## Al$_8$Cu$_4$Ni$_2$RuIr (space group Immm)
rSCAN results
remark: doubtful: it includes the strain energy of another functional's geometry
E$_{mix}$ (ref. RuNiCu$_2$Al$_4$ and IrNiCu$_2$Al$_4$, both Cmmm): 0.547 meV/atom